Simulation summary

r²SCAN predicts that C on Al's site next to Si on Al's site in α-Al2O3 in R-3c (charge 0) has an average Bader charge of 2 O atoms 5.7 Å from the defect center of -1.67 e.

r²SCAN on r²SCAN+rVV10 geometries gives an O atom (bonded to C and Ga; accepting 2 H bonds from O) of intact adsorbed GaMe2(OiPr) on α-cristobalite SiO2(101) with 4.9 single silanols per nm² (coverage 0.61 per nm²) an atoms-in-molecules (AIM) charge on O in the ground state of -1.21 e, a Bader charge on O in the core-hole state, including the charge of the hole of -0.73 e and an increase in the adsorbate's Bader electron population with the core hole (an overestimate of the charge transfer) of 0.14.

r²SCAN gives an added O atom (bonded to 6 W at 1.96 to 2.68 Å; 3.6 Å into the electrode from the electrode's outer plane) at interstitial O (3.6 Å into the electrode from the electrode's outer plane) in a stack of W(110)/a-SiO2/W(110) stack with 1.8 extra O atoms per nm² (remark: one small model of the interface; the stack has a lower, rebuilt form) an oxygen net charge from Bader partitioning of the ground-state density of -1.31 e.

r²SCAN on r²SCAN+rVV10 geometries predicts that an O atom (in C6H15O3Si; bonded to C and Si, and to Hf of the surface; O-C 1.49 Å, O-Si 1.70 Å, O-surface Hf 2.26 Å) of reacted Si(OEt)4 (split into C6H15O3Si (on Hf and O) and C2H5O (on Hf)) on bare, unpassivated (001) surface of the monoclinic polymorph of HfO2 (at a coverage of 0.95/nm²) (remark: the surface is metastable, as it has a lower form; other products may be lower) has an atoms-in-molecules (AIM) charge on O in the ground state of -1.39 e, a Bader charge on O in the core-hole state, including the charge of the hole of -0.82 e and an increase in the adsorbate's Bader electron population with the core hole (an overestimate of the charge transfer) of 0.16.

r²SCAN predicts that the V_Hf–P_Si pair in hafnon (hafnium silicate) (charge -1, atom: O with 1 O at 1.49 Å and 1 Si at 1.70 Å, 1.9 Å from the defect) has a QTAIM atomic charge of O in the ground state of -0.78 e and a defect-induced change in the Bader charge on oxygen of 0.70 e.

r²SCAN on r²SCAN+rVV10 geometries predicts that a surface O atom (bonded to H and 2 La, and to Zr of the adsorbate; 0.2 Å above the adsorbate-free surface's top heavy atom) beside the adsorbed product of the step O-Zr(NEtMe)3* + H2O → O-Zr(NEtMe)2(OH)* + HNEtMe (earlier: Zr(NEtMe)4 binds at O-H and loses NEtMe as HNEtMe) on hydroxylated hexagonal La2O3(0001), with 10.0 OH per nm² (coverage 0.83 per nm²) (remark: one of several forms of this termination; the surface is metastable, as it has a lower form; the product may have lower forms) has an atoms-in-molecules (AIM) charge on O in the ground state of -1.36 e.

r²SCAN on r²SCAN+rVV10 geometries gives a surface O atom (bonded to H and 2 Zr; 0.1 Å above the adsorbate-free surface's top heavy atom) beside reacted SiMe3(OH) (split into C3H9OSi (on Zr) and H (on O)) on bare, unpassivated (-111) surface of the monoclinic polymorph of ZrO2 (at a coverage of 0.75/nm²) (remark: other products may be lower) an atoms-in-molecules (AIM) charge on O in the ground state of -1.34 e and a Bader charge on O in the core-hole state, including the charge of the hole of -0.82 e.

r²SCAN gives Hf on Y's site next to a vacancy of O in cubic Y2O3 in Ia-3 (charge -1, on the Y site with 6 O at 2.25 to 2.33 Å) (remark: the vacancy's electrons may be shared out unevenly) a Q_O (Bader, single atom at r = 5.2 Å from the defect centre) of -1.47 e, a Q_O (Bader, single atom at r = 5.3 Å from the defect centre) of -1.47 e, a Q_O (Bader, single atom at r = 5.5 Å from the defect centre) of -1.47 e and a Q_O (Bader, single atom at r = 6.5 Å from the defect centre) of -1.47 e.

r²SCAN on r²SCAN+rVV10 geometries gives an O atom (bonded to Mo) of intact adsorbed MoO2Cl2 on bare In0.5Ga0.5As(110) (coverage 0.69 per nm²) (remark: the alloy is an ordered stand-in) an atoms-in-molecules (AIM) charge on O in the ground state of -0.75 e.

r²SCAN on r²SCAN+rVV10 geometries gives a surface O atom (bonded to Ta, and to Al of the adsorbate; 1.2 Å below the adsorbate-free surface's top heavy atom) beside the adsorbed product of the step O-AlEt2* + H2O → O-AlEt(OH)* + C2H6 (earlier: AlEt3 monomer binds at O-H and loses Et as C2H6) on OH-terminated amorphous Ta2O5 (4.7 OH nm⁻²) (at a coverage of 0.79/nm²) (remark: one small patch, and a learned potential made the glass; the surface is metastable, as it has a lower form; the product may have lower forms) an atoms-in-molecules (AIM) charge on O in the ground state of -1.27 e and a Bader charge on O in the core-hole state, including the charge of the hole of -0.76 e.

r²SCAN gives the V_O–N_O pair in rhombohedral LAO (net charge +1 e) a Q_O (Bader, single atom at r = 3.0 Å from the defect centre) of -1.55 e, a Q_Al (Bader, single atom at r = 3.1 Å from the defect centre) of 2.48 e, a Q_O (Bader, single atom at r = 3.2 Å from the defect centre) of -1.57 e, a Q_O (Bader, single atom at r = 3.3 Å from the defect centre) of -1.57 e, a Q_O (Bader, single atom at r = 3.5 Å from the defect centre) of -1.57 e and a Q_La (Bader, single atom at r = 3.5 Å from the defect centre) of 2.12 e.

r²SCAN gives the Y_Zr–F_O pair in ordered Hf0.5Zr0.5O2 in No. 7 (0 charge state, polar o-phase, Hf and Zr ordered on alternate (001) planes, O site with O–Zr = 2.04–2.16 Å (×2) and O–Hf = 2.13 Å (×1)) a Q_O (Bader, single atom at r = 2.3 Å from the defect centre) of -1.33 e, a Q_O (Bader, single atom at r = 2.4 Å from the defect centre) of -1.35 e, a Q_O (Bader, single atom at r = 2.5 Å from the defect centre) of -1.33 e, a Q_O (Bader, single atom at r = 2.7 Å from the defect centre) of -1.34 e, a Q_O (Bader, single atom at r = 2.8 Å from the defect centre) of -1.35 e and a Q_O (Bader, single atom at r = 2.9 Å from the defect centre) of -1.36 e.

r²SCAN on r²SCAN+rVV10 geometries predicts that an O atom (bonded to H and C; donating an H bond to O) of intact adsorbed acetic acid on fluorinated wurtzite ZnO(10-10) with 11.9 F per nm² (at a coverage of 0.75/nm²) (remark: the surface is metastable, as it has a lower form) has an atoms-in-molecules (AIM) charge on O in the ground state of -1.23 e, a Bader charge on O in the core-hole state, including the charge of the hole of -0.71 e and an increase in the adsorbate's Bader electron population with the core hole (an overestimate of the charge transfer) of 0.21.

r²SCAN on r²SCAN+rVV10 geometries gives a surface O atom (bonded to 3 Ru, and to Mo of the adsorbate; 0.2 Å above the adsorbate-free surface's top heavy atom) beside intact adsorbed Mo(NtBu)2(NMe2)2 on Ru(0001)-(2×2) with 0.25 ML of O in hcp sites (at a coverage of 0.57/nm²) an atoms-in-molecules (AIM) charge on O in the ground state of -1.00 e and a Bader charge on O in the core-hole state, including the charge of the hole of -0.72 e.

r²SCAN on r²SCAN+rVV10 geometries predicts that a surface O atom (bonded to 2 In, and to Si of the adsorbate; level with the adsorbate-free surface's top heavy atom) beside the adsorbed product of the step O-H* + SiH(NMe2)3 → O-SiH(NMe2)2* + HNMe2 on hydroxylated (111) surface of bixbyite-type In2O3 with a bridging OH coverage of 3.4 nm⁻² (at a coverage of 0.56/nm²) (remark: the product may have lower forms) has an atoms-in-molecules (AIM) charge on O in the ground state of -1.51 e and a Bader charge on O in the core-hole state, including the charge of the hole of -0.89 e.

r²SCAN gives the In_Ga–F_O pair in monoclinic gallium(III) oxide (charge +1, Ga position with CN 6 and d(Ga–O) = 1.94–2.07 Å, plus O position with CN 3 and d(O–Ga) = 1.84–1.94 Å) a Q_O (Bader, single atom at r = 2.2 Å from the defect centre) of -1.30 e, an average Bader charge of 2 O atoms 2.4 Å from the defect center of -1.29 e, a Q_O (Bader, single atom at r = 2.5 Å from the defect centre) of -1.28 e, a Q_Ga (Bader, single atom at r = 2.5 Å from the defect centre) of 2.00 e, a Q_Ga (Bader, single atom at r = 2.7 Å from the defect centre) of 1.94 e and a Q_O (Bader, single atom at r = 2.9 Å from the defect centre) of -1.29 e.